First-principles data

Within PBE, C2Mo3P [R32] (+2% biaxial strain in the (0001) plane) is found to have a calculated band gap of 0.00 eV.
Within GW (G₀W₀@PBE), cesium indium oxide (CsInO2) [P6_3/mmc] is found to have a calculated band gap of 3.35 eV.